First-principles data

Calculations on Rh2Pt5 (C2/m) (+1% uniaxial strain along [100]) with MS-PBEl yield a N(E) within ~0.2 eV of E_F of 1.773 states/eV per atom.
As measured, unstrained CoSi (FeSi type (B20), P213) has a = 4.447 Å (X-ray diffraction). As measured, unstrained CoSi (P213) has a density of 6.58 g/cm³. Calculations on B20 cobalt monosilicide (-1% axial strain in the [111] direction) with r²SCAN yield a lattice constant a of 4.377 Å, a density ρ of 6.896 g/cm3, an average nearest-neighbor distance ⟨d_NN⟩ of 2.291 Å, a shortest Si–neighbor distance in the first coordination shell of 2.275 Å, a maximum distance from Si to its first-shell neighbors of 2.723 Å and a strain averaged over the two transverse directions of 0.271 %.